First-principles data

trigonal MgTe4Zn3 in P3m1, no. 156 was studied in r²SCAN+rVV10 (remark: doubtful: it includes the strain energy of another functional's geometry), where its ΔHf equals -0.6 eV/atom. Within SOGGA11, a neutral Cu interstitial (Cu_{i}) in rhombohedral Ag7Cu2 in R-3, no. 148 (cell size N_atoms = 36) (remark: doubtful) is found to have a mean density of states in a window of roughly ±0.4 eV centred on EF of 0.252 states/eV per atom. P substituting for Te (site 2 of 2) in Pt2SSe2Te in Pm (1 in 4) was studied in r²SCAN+D3(BJ), where its lattice parameter a equals 5.066 Å, its unit-cell parameter b equals 3.748 Å, its cell parameter along the c axis equals 12.98 Å, its ⟨dNN⟩ (dopant site, 3-fold coordination) equals 2.393 Å and its change in average atomic volume equals -3.653 %. Within HSE06, a P-on-Se substitution (P_{Se}) in tetragonal Al2Se4Te in I4/m, no. 87 (on 1 of 16 sublattice sites) is found to have a computed widest band gap in the vicinity of the Fermi level of 1.481 eV, a computed gap between the highest occupied and lowest unoccupied levels of 0.148 eV, a total spin magnetic moment of the cell of 1 Bohr magnetons and a maximum local spin moment of 0.464 Bohr magnetons. Within GGA-PBEsol, a neutral Cl monovacancy (V_{Cl}) in tetragonal AcClO in P4/nmm, no. 129 (supercell size: 24 atoms, reference: pure elements) is found to have a formation energy E_f of 4.4 eV. orthorhombic Al4HfNi2Y in Amm2, no. 38 was studied in r²SCAN, where its mean density of states in a window of roughly ±0.4 eV centred on EF equals 0.310 states/eV per atom. tetragonal CoNiRu in I4mm, no. 107 was studied in HSE03, where its computed VBM–CBM gap equals 0.0 eV. monoclinic MoS3W in Pm, no. 6 was studied in r²SCAN, where its mean atomic volume equals 17 A^3/atom. Within HSE06, orthorhombic IrSSb(100) in Pca21, no. 29 (12.1 Å thick film) is found to have a mean nearest-neighbor separation of 2.406 Å, a film thickness t from the outermost nuclear positions of 10.62 Å and a minimum atomic pair distance r_min of 2.259 Å. Within r²SCAN, B2 FeSi(110) (13.5 Å thick film) is found to have an E_surf of 1.9 J/m2. monoclinic AlGaLa2O6 in P21/c, no. 14 was studied in HSE06, where its ΔHf equals -3.1 eV/atom. A neutral Ti vacancy (site 2 of 3) in Ti5TaN6 in C2/m (36-atom cell) was studied in GGA-PBEsol, where its mean density of states in a window of roughly ±0.4 eV centred on EF equals 0.386 states/eV per atom.